DFT results

compound; space group; case; theory; remark; result
rutile tin dioxide; P42/mnm; Co interstitial; r2SCAN meta-GGA; -; "Q_Bader(Co), q = +3 1.41 e; Q_Bader(Co), q = +2 1.26 e"
zinc-blende boron phosphide; F-43m; Co on the B site; r2SCAN meta-GGA; this charge state isn't settled; "Q_Bader(Co), q = 0 0.09 e; Q_Bader(Co), q = -1 0.05 e"
CoCl2 surface with (10-14) orientation; -; top Co atom (originally bonded to 5 Cl) carrying 1 TMEDA (TMEDA = tetramethylethylenediamine), in-plane supercell area: 1.49 nm2; r2SCAN+rVV10; -; "Bader charge of the Co atom 1.23 e; combined Bader charge of the ligands 0.20 e; displacement of the Co atom away from the surface 0.40 Å; shortest Co-surface bond distance, d_min 2.37 Å; residual coordination number of the Co atom to the surface 5"
tetragonal PbTiO3; P4mm; interstitial Co; r2SCAN meta-GGA; -; "Q_Bader(Co), q = +3 1.35 e; Q_Bader(Co), q = +2 1.07 e; Q_Bader(Co), q = +1 0.78 e"